DFT results

Q: What does rev-vdW-DF2 give for the band of the O-H stretch of OH bonded to Si (one mode per cell) at the reacting site after the step O-H* + (O)2HfCl2* → (O)3HfCl* + HCl (earlier: HfCl4 binds at O-H and loses Cl as HCl, then the grafted group loses Cl as HCl to another O-H) on amorphous SiO₂ with 4.1 OH/nm² (1.5 nm² per periodic cell) (remark: one small patch, and a learned potential made the glass; the product may have lower forms)?
A: The average interatomic distance in the bonds that stretch is 0.970 Å.

Task: estimate the PBEsol result for the band of the Si-H stretch of SiH bonded to three Si (2 modes per cell) at the reacting site after the step Cl* + H* → HCl(g) (with one atom from each of two neighbouring top atoms that aren't dimerised (SiH-Cl and SiH-H); each site atom also has an outer H) on otherwise H-terminated Si(001)-2×1 (2.4 nm² per periodic cell) (remark: the product may have lower forms).
Answer: average interatomic distance in the bonds that stretch 1.506 Å

Task: estimate the rev-vdW-DF2 result for the band of the N-C stretch of CH2 bonded to C and N (mixed with the rock of CH3 bonded to N; rock of CH3 bonded to C; the 2nd highest in wavenumber of 3 such; 2 modes per cell) at the reacting site after the step Hf(NEtMe)4 → Hf(NEtMe)3* + NEtMe* on clean β-Si₃N₄(0001) surface (1.5 nm² per periodic cell) (remark: the product may have lower forms).
Answer: average interatomic distance in the bonds that stretch 1.475 Å